Calculated properties

crystal & symmetry & case & functional & remark & result \\
\hline
Au5Al & P4/mmm & - & HSE06 hybrid DFT & doubtful: it relaxed to a cell whose proportions differ from the given one's by over 8% & density of states within about 0.2 eV of the Fermi level 0.229 states/eV per atom \\
TaRu$_{4}$Au & F$\bar{4}$3m, No. 216 & - & HSE06 hybrid DFT & - & formation energy 0.2 eV per atom \\
Co5Pt2Ni & R3m & - & EAM (force field) & - & elastic constant C44 53.60 GPa; Poisson's ratio (Hill average) 0.360; longitudinal speed of sound in a polycrystal 4.521 km/s; transverse speed of sound in a polycrystal 2.114 km/s; elastic Debye temperature 309.0 K \\
ZrTi$_{4}$Se$_{10}$ & P$\bar{3}$m1, No. 164 & under an applied pressure of 1 GPa & OFR2 & - & calculated band gap 0.0 eV \\
KBiNb$_{2}$O$_{6}$ & I$\bar{4}$2m, No. 121 & - & MACE-MPA-0 (machine-learned potential) & - & volume 14 Å³ per atom \\
Cu$_{4}$Ag$_{3}$Sn$_{3}$ & P3m1, No. 156 & -4.5% (0001) biaxial strain & r2SCAN meta-GGA & - & lattice constant a 4.003 Å; lattice constant c 13.01 Å; density 8.590 g/cm³; mean distance to the nearest neighbour 2.575 Å; shortest distance from Cu to its first shell of neighbours 2.503 Å; longest distance from Cu to its first shell of neighbours 2.838 Å \\
Mg$_{2}$Hg$_{4}$SSe$_{5}$ & P3m1, No. 156 & -1% (0001) biaxial strain & r2SCAN meta-GGA & - & lattice constant a 4.253 Å; lattice constant c 21.16 Å; density 6.402 g/cm³; mean distance to the nearest neighbour 2.595 Å; shortest distance from Se to its first shell of neighbours 2.571 Å; longest distance from Se to its first shell of neighbours 2.680 Å \\
HfZrAg$_{8}$ & C2/m, No. 12 & - & r2SCAN meta-GGA & - & bulk modulus 110 GPa \\
Mo$_{16}$AgAu & C2/m, No. 12 & +1.6% uniaxial strain parallel to [100] & GGA-PBEsol & - & calculated band gap 0.0 eV \\
Ba$_{2}$TaGeO$_{6}$ & P4/mmm, No. 123 & - & HSE06 hybrid DFT & - & formation energy -2.6 eV per atom \\
Pb$_{2}$Cd$_{2}$SnSe$_{5}$ & P$\bar{1}$, No. 2 & P$\bar{1}$-type order, 60% pairs of dissimilar atoms & GGA-PBEsol & - & energy relative to the C2/m order 0.270 meV/atom \\
Au$_{2}$Cu$_{2}$SnBi & Cmmm, No. 65 & - & GGA-PBEsol & doubtful & energy relative to the I4mm order -7.648 meV/atom \\
Gd3Pb7 & Cmmm & - & r2SCAN meta-GGA & - & density of states within about 0.2 eV of the Fermi level 0.437 states/eV per atom; spin polarisation near the Fermi level -3.45 %; shear modulus (Hill average) 25.83 GPa; Young's modulus (Hill average) 66.87 GPa; largest spin moment on one atom 7.192 μB; Poisson's ratio (Hill average) 0.294 \\
YHCl$_{2}$ & P6$_{3}$/mmc, No. 194 & - & rVV10 & - & volume 20 Å³ per atom \\
FeNbO$_{4}$ & P$\bar{1}$, No. 2 & - & r2SCAN meta-GGA & - & largest spin moment on one atom 4.090 μB \\
CsBr & Pm-3m & on the lattice of TlBr & MS0 & - & electron effective mass 0.47 electron masses \\
CdGaAsSe & R3m, No. 160 & constrained to the CdGaSbSe lattice & PET-OMat-S (machine-learned potential) & - & bulk modulus 27 GPa \\
Ga2Y3N5 & C2/m & - & GGA-PBEsol & - & electron effective mass 0.39 electron masses \\
Ba5Ga5Sn & P-6m2 & +2.4% biaxial strain in the (0001) plane & rev-vdW-DF2 & - & density of states within about 0.4 eV of the Fermi level 0.418 states/eV per atom \\
MnZn$_{6}$Ga$_{6}$ & C2/m, No. 12 & - & PBEsol+DMFT & - & calculated band gap 0.0 eV \\
Pb$_{3}$Sc$_{4}$O$_{9}$ & R3, No. 146 & - & r2SCAN meta-GGA & - & volume 14 Å³ per atom \\
Hf$_{5}$Cd$_{4}$Al & P4/mmm, No. 123 & +1.5% equibiaxial strain in (001), other strain components zero & HISS & - & calculated band gap 0.0 eV \\
SnTe$_{3}$ & P4/nmm, No. 129 & - & MACE-MPA-0 (machine-learned potential) & - & volume 33 Å³ per atom \\
LuF$_{3}$ & P6$_{3}$/m, No. 176 & - & r2SCAN meta-GGA & - & volume 13 Å³ per atom \\